First-principles data

Within PBE, ZnY6SiN8 (Pm) (remark: doubtful: it includes the strain energy of another functional's geometry) is found to have a ΔHf of -1.2 eV/atom.
B2 RhIn was studied in PBE, where its ΔHf equals -0.4 eV/atom.